First-principles data

r²SCAN run on Al2O3(10-10) slab [P6_3/mmc], 10.5 Å thin film finished: ionization potential = 6.33 eV
rVV10 run on VS2N3Cl2 [P-1], substitutional phosphorus on the nitrogen site (next to 1 S and 1 V), 16.7% P doping (remark: doubtful: the moment doesn't fit the electron count, so bands are partly filled on this k-mesh) finished: total magnetic moment per cell = 1.2 μ_B, maximum site-projected spin moment = 0.566 μ_B